Simulation summary

r2SCAN gives an O atom (bonded to 2 In and 1 Zn; to 2 In and 2 Zn without the defect; 2.97 Å from the defect) at interstitial H (charge +1; as a hydroxyl; nearest metals Zn at 2.6 Å, In at 2.7 Å, In at 2.8 Å, Ga at 3.2 Å and Ga at 3.2 Å) in a-InGaZnO₄ at a low density of 5.53 g/cm³ (remark: not checked against measurements; a learned potential made the glass; includes a lasting rearrangement of the glass; without the cell's charged background, about 0.2 eV higher per unit of positive charge; with the core hole its sign may differ) an O 1s binding energy shift without final-state effects, relative to the O average in the defect-free film of -0.70 eV and an initial-state O 1s core-level shift (CLS) from the same atom's binding energy in the pristine structure of -0.52 eV.